Computed values

At the PBEsol on HSE06 geometries level, Cu substituting for Si in low quartz (SiO2) (charge -1, spin 1, about C2 symmetry, nucleus: Si with 4 O at 1.60 to 1.62 Å, 5.91 Å from the atom with the most spin, mean of 2 alike) shows a Voronoi atomic spin population ρ of 0.001 electrons.
According to r2SCAN with semicore states, an O atom (bonded to 2 In, 1 Ga and 1 Zn at 1.90 to 2.28 Å) in amorphous InGaZnO4 (cooled at 270 K/ps) (defect-free, quenched sample 8) (remark: such values missed their lab check; a learned potential made the glass) has a ¹⁷O quadrupole coupling constant (C_Q) of 1.23 MHz.